a single Mo adatom at an A step (with a square microfacet) of Ir(111) by transition-state theory on r²SCAN+rVV10 (remark: this method missed its lab check on barriers) → Γ$_{hop}$ per path for step descent at 25 °C 0.0046 s⁻¹, Γ$_{hop}$ per path for step descent at 100 °C 4.8 s⁻¹, Γ$_{hop}$ per path for step descent at 250 °C 13000 s⁻¹, Γ$_{hop}$ per path for step descent at 400 °C 1.1e+06 s⁻¹
one adsorbed Rh atom at an A-type step (square microfacet) of Rh(111) with an alternating Rh–Ge step edge by transition-state theory on PBEsol (remark: the same calculation in r2SCAN+rVV10 missed its lab check on barriers; the adatom is metastable, as it's lower once it enters or rearranges the surface; the added element's arrangement is assumed) → Γ$_{hop}$ per path for step descent at 25 °C 0.33 s⁻¹, Γ$_{hop}$ per path for step descent at 100 °C 140 s⁻¹, Γ$_{hop}$ per path for step descent at 250 °C 130000 s⁻¹, Γ$_{hop}$ per path for step descent at 400 °C 5.7e+06 s⁻¹